First-principles data

formula, symmetry, functional, result
Ba6 In1 Si2, "Immm, orthorhombic", DFT (r2SCAN), average Bader volume per Ba atom 37.3 Å3; average Bader volume per In atom 69.5 Å3; average Bader volume per Si atom 40.3 Å3
Ra(OH)2·3H2O, "Pnma, orthorhombic", r2SCAN+rVV10, average Bader volume per Ra atom 28.2 Å3; average Bader volume per O atom 17.6 Å3; average Bader volume per H atom 1.7 Å3
ZrSb2, Pnnm, DFT (r2SCAN), average Bader volume per Zr atom 15.7 Å3; average Bader volume per Sb atom 29.3 Å3
Au2 Lu2 Sn1, "P4_2/mnm, tetragonal", DFT (r2SCAN), average Bader volume per Lu atom 14.8 Å3; average Bader volume per Au atom 26.2 Å3; average Bader volume per Sn atom 28.1 Å3
CaY2Po4, P2/m, r2SCAN+rVV10, average Bader volume per Ca atom 15.1 Å3; average Bader volume per Y atom 17.2 Å3; average Bader volume per Po atom 51.2 Å3
I, Immm, r2SCAN+rVV10, average Bader volume per I atom 40.2 Å3
Ag3 Se6 Sn1 Y2, "C2/m, monoclinic", DFT (r2SCAN), average Bader volume per Ag atom 19.8 Å3; average Bader volume per Y atom 15.2 Å3; average Bader volume per Sn atom 20.6 Å3; average Bader volume per Se atom 29.4 Å3
C19H17ClO, P21, r2SCAN+rVV10, average Bader volume per C atom 10.9 Å3; average Bader volume per H atom 6.7 Å3; average Bader volume per O atom 14.8 Å3; average Bader volume per Cl atom 32.1 Å3
KNa2LiFe2Ti2Si8O24, Cc, r2SCAN+U, average Bader volume per O atom 15.4 Å3
Ca2 Mn1 Nb2 O8, "C2/c, monoclinic", r2SCAN+U, average Bader volume per Ca atom 11.5 Å3; average Bader volume per Mn atom 10.4 Å3; average Bader volume per Nb atom 9.6 Å3; average Bader volume per O atom 13.9 Å3
Bi4 Ni2 Pd1, "C2/m, monoclinic", DFT (r2SCAN), average Bader volume per Ni atom 14.6 Å3; average Bader volume per Pd atom 19.6 Å3; average Bader volume per Bi atom 27.9 Å3
Gd2 Mg1 Th1, "P4/mmm, tetragonal", DFT (r2SCAN), average Bader volume per Gd atom 26.6 Å3; average Bader volume per Th atom 39.4 Å3; average Bader volume per Mg atom 27.6 Å3
Ca2 Co1 O6 Rh1, "P-1, triclinic", r2SCAN+U, average Bader volume per Ca atom 11.5 Å3; average Bader volume per Co atom 7.4 Å3; average Bader volume per Rh atom 9.9 Å3; average Bader volume per O atom 12.0 Å3
Mo6 Ni1 Te8, "P1, triclinic", DFT (r2SCAN), average Bader volume per Ni atom 14.0 Å3; average Bader volume per Mo atom 15.3 Å3; average Bader volume per Te atom 33.1 Å3
TiNiSn, Pnma, DFT (r2SCAN), average Bader volume per Ti atom 11.5 Å3; average Bader volume per Ni atom 14.9 Å3; average Bader volume per Sn atom 23.1 Å3
Pd1 Si2 Sr3, "P2_1/c, monoclinic", DFT (r2SCAN), average Bader volume per Sr atom 22.1 Å3; average Bader volume per Pd atom 35.1 Å3; average Bader volume per Si atom 35.7 Å3